Computed values

When the gas-phase dissociative electron attachment e⁻ + Te(NMe2)(OH) → Te(OH)⁻ + NMe2 is calculated with B2GP-PLYP-D3(BJ)//ωB97X-D3(BJ) (remark: not checked against measurements), the 0 K thermochemical limit for the reaction is 0.26 eV.
When the gas-phase dissociation CFCl2Br⁺ (in loosely held pieces) → CFClBr⁺ + Cl is calculated with ωB97M-V//ωB97X-D3(BJ) (remark: not checked against measurements), the dissociation energy D_0 is 0.89 eV.
We ran r2SCAN+rVV10 on AlCl3 on fluorinated anatase TiO2(101), 5.2 terminal + 5.2 bridging F per nm² (adsorbed as the whole molecule, 0.86 per square nanometre) and found that its total Bader charge summed over the adsorbate atoms, net of nuclear charge is 0.06 e and its adsorbate-induced shift of the vacuum level is 0.99 eV.
When MoOF4 + HI → Mo(OH)F4I (addition, gas phase) is calculated with ωB97M-V//ωB97X-D3(BJ), the Eckart tunnelling correction κ for the highest-energy TS at 100 °C is 4.4, the Eckart tunnelling correction κ for the highest-energy TS at 200 °C is 2.4, the Eckart tunnelling correction κ for the highest-energy TS at 300 °C is 1.8 and the Eckart tunnelling correction κ for the highest-energy TS at 400 °C is 1.5.
We ran rev-vdW-DF2//r2SCAN+rVV10 on an inhibitor layer of benzotriazole (bound by benzotriazole + OH* → C6H4N3* + H2O) on amorphous HfO2 with 6.7 OH/nm² (cell footprint 1.19 nm²) (remark: r2SCAN+rVV10 missed its lab check on layers' densities and losses; one patch of a glass that a learned potential made) and found that its differential reaction energy per molecule between coverages of 0 and 0.8 nm⁻² is -0.40 eV, its differential reaction energy per molecule between coverages of 0.8 and 1.7 nm⁻² is -0.30 eV, its differential reaction energy per molecule between coverages of 1.7 and 2.5 nm⁻² is -0.61 eV, its differential reaction energy per molecule between coverages of 2.5 and 3.3 nm⁻² is -0.29 eV, its differential reaction energy per molecule between coverages of 3.3 and 4.2 nm⁻² is -0.02 eV and its differential reaction energy per molecule between coverages of 4.2 and 5 nm⁻² is 0.98 eV.
When Rh on Si's site paired with one Si vacancy in RhSi (Pnma) is calculated with r2SCAN + transition-state theory with r2SCAN vibrations (remark: this method missed its lab check on diffusion in compounds; a lower path may exist), the lg D of the migrating defect in the [001] direction (c axis), D in cm² s⁻¹, 300 °C is -15.2.
We ran RPBE//r2SCAN+rVV10 on the reaction PH3(g) → PH2* + H* (dissociative adsorption) at facing atoms of two dimer rows (bare Si and bare Si) on bare Si(001)-2×1 surface (cell cross-section 2.36 nm² parallel to the surface) (remark: not checked against measurements) and found that its E_ads before reaction (negative = bound) is -0.71 eV.
We ran GGA-PBEsol on a single Cu adatom on two layers of pseudomorphic Ir on Ru(0001) (remark: the same calculation in r2SCAN+rVV10 missed its lab check on metal adatoms; the added element's arrangement is assumed) and found that its energy of adsorption from the free atom (negative for stable adsorption) is -3.670 eV.
When an In atom (neighbours O at 2.07, 2.11, 2.15, 2.15 and 2.29 Å; H at 2.01 Å; nearest metal Ga at 3.00 Å; 2.01 Å from the defect) at an O vacancy holding one H (charge 0; as H on metal; the missing O was bonded to 2 In, 1 Ga and 1 Zn; nearest metals Zn at 1.6 Å, In at 2.1 Å, In at 2.7 Å, Ga at 3.2 Å and Zn at 3.5 Å) in low-density amorphous InGaZnO4 (5.53 g/cm³) is calculated with HSE06 on r2SCAN geometries (remark: not checked against measurements; a learned potential made the glass; this method's Ga and In couplings were 30 to 70% too small in two measured radicals; the isotropic part lacks core polarization; this form is never the stable one in HSE06), the ¹¹⁵In Fermi contact hyperfine coupling is 287 MHz, the ¹¹⁵In HFCC (smallest-magnitude principal component) is 265 MHz, the principal hyperfine parameter Aii of ¹¹⁵In (second largest in magnitude) is 267 MHz and the largest-magnitude principal value of the ¹¹⁵In hyperfine tensor is 328 MHz.
When an O atom (bonded to 2 Si at 1.64 Å with an angle of 176°; 1.0 Å from the defect's centre; 1.0 Å into the Si from the interface) at a Si vacancy (charge -2; 0.6 Å into the Si from the interface) in a stack of (001)Si/Si4O5N2 structure is calculated with PBEsol ΔSCF on HSE06 geometries (remark: atoms' shifts narrowly missed their lab check; one small model of the interface; atoms move off their sites), the defect-induced shift in the O 1s binding energy of the same atom is -1.20 eV, the initial-state term of ΔEB(O 1s) relative to the same atom in the defect-free model is -0.59 eV and the ΔEB^final(O 1s), screening term only, vs. the same atom without the defect is -0.61 eV.
When atomic Br adsorbed on N-terminated ε-TaN(10-11) is calculated with r2SCAN+rVV10//rev-vdW-DF2 (remark: the same calculation in rev-vdW-DF2 missed its lab check), the adsorbate binding energy (negative = attractive) is -4.51 eV and the formation energy with HBr(g) and H2(g) as reference states is -2.82 eV.
When bis(cyclopentadienyl)cobalt adsorbed on a full inhibitor layer of aniline (bound by aniline → C6H6N* + ½ H2; 5.4 per nm²), less one molecule per cell, on bare Cu(111) (1.48 nm² cell) is calculated with rev-vdW-DF2//r2SCAN+rVV10 (remark: not checked against measurements), the non-dissociative adsorption energy (negative if bound) is -0.77 eV.
We ran transition-state theory with Eckart tunneling on r2SCAN-D4//ωB97X-D3(BJ) on the gas-phase reaction MoF6 + C6H5OH → Mo(OC6H5)F5 + HF (second reactant: a molecular model of a phenolic hydroxyl; surface modeled: an oxidised carbon mask, or a resist) (remark: not checked against measurements) and found that its log₁₀ of the second-order rate constant (cm³ molecule⁻¹ s⁻¹) in the infinite-pressure limit at 100 °C is -21.2, its log₁₀ of the second-order rate constant (cm³ molecule⁻¹ s⁻¹) in the infinite-pressure limit at 200 °C is -19.9, its log₁₀ of the second-order rate constant (cm³ molecule⁻¹ s⁻¹) in the infinite-pressure limit at 300 °C is -19.1 and its log₁₀ of the second-order rate constant (cm³ molecule⁻¹ s⁻¹) in the infinite-pressure limit at 400 °C is -18.5.
When the SiO2 cluster model Si(OH)3-OSi(OH)3 in the intermediate state of its Si–O bond-breaking reaction with F⁻ in water (4 further explicit waters, etchant at 1 mol/L, associative path; at this point: adduct) is calculated with B3LYP-D4/C-PCM, the d(Si–O) for the bond to the leaving group is 1.715 Å, the interatomic distance between Si and F in the new bond is 1.760 Å and the angle between the newly bound group and the leaving group at the reaction center is 179 °.
We ran rev-vdW-DF2 on SiMe3(NMe2) adsorbed on bare Pd(111) (coverage 0.95 per nm², intact) (remark: the same calculation in r2SCAN+rVV10 missed its lab check) and found that its electronic adsorption energy ΔE_ads, exothermic negative is -1.21 eV.
We ran r2SCAN+rVV10 on the fcc Rh(111) / one sheet of h-BN / fcc Rh(111) junction (listed from the bottom up, matched at 13:16:13 surface cells, strained by up to 1.8%, each crystal's close-packed rows turned from the last one's by 14° then 14°, the two leads aligned, taking the sheet's zigzag rows) (remark: an idealized interface; a layer is distorted or partly rebuilt) and found that its interlayer spacing (between the h-BN and the upper Rh) is 2.64 Å, its shortest B-Rh distance (between the h-BN and the upper Rh) is 2.28 Å and its shortest N-Rh distance (between the h-BN and the upper Rh) is 2.17 Å.